r2SCAN+rVV10 run on rhombohedral PtCoO₂ (0001) on tetragonal PrSF (001) (remark: this method failed a lab check: work of separation) finished: work of separation = 2.92 J/m²
r2SCAN+rVV10 run on hexagonal YGa₂ (10-11) on trigonal Cs₂PtC₂ (10-10), coincidence cell 2 (remark: this method failed a lab check: work of separation) finished: work of separation = 0.379 J/m²
r2SCAN+rVV10 run on P63/mmc WSe2(0001) on Fdd2 PdF4(110) finished: work of separation = 0.554 J/m², shortest distance across = 2.72 Å, interface dipole = -3.51 eV
r2SCAN+rVV10 run on monoclinic LaVO₄ (010) on tetragonal Si₃Ge (210) [diamond structure (310)] finished: work of separation = 0.973 J/m², shortest distance across = 1.71 Å, interface dipole = -1.15 eV